Simulation summary

| compound | case | theory | result |
|---|---|---|---|
| gaseous Sc(SH)3 | - | PBE0-D3(BJ) | R(Sc-S), central atom-ligand 2.382 Å; IAO net atomic charge on the central scandium atom 1.22 e; atoms-in-molecules (AIM) charge of the central Sc atom 1.89 e |
| gaseous ScS | name: scandium monosulfide | ωB97X-D3(BJ) | R_Sc–S 2.109 Å |
| gaseous Sc(SH)2 | name: bis(sulfanyl)scandium | ωB97X-D3(BJ) | distance from the scandium centre to a ligand sulfur atom 2.393 Å; S–Sc–S interatomic angle 146 deg |